Simulation summary

Within HSE06 ΔSCF on r²SCAN+rVV10 geometries, an N atom (in a molecule with no bond to the surface; bonded to H and 2 C) of intact adsorbed imidazole on a-SiO₂ (4.1 OH/nm²) (adsorption density 0.69 nm⁻²) (remark: not checked against measurements; one small patch, and a learned potential made the glass; the surface is metastable, as it has a lower form) is found to have a core-level N 1s binding-energy shift (relative to N bonded to H and 2 C in gaseous imidazole) of -0.25 eV.
Within ωB97M-V/SMD//B3LYP-D4 with 12 explicit outer waters, the aqueous equilibrium [Cd(H2O)7]²⁺ + C3H4N2 ⇌ [Cd(C3H4N2)(H2O)5]²⁺ + 2 H2O (ligand, in any protonation state: imidazole) (remark: this method missed its lab check; the method's mean absolute error on like measurements is 1.8 log units) is found to have a common logarithm of the equilibrium binding constant at 25 °C of 4.4 and a ΔrG° at 25 °C of -25.0 kJ/mol.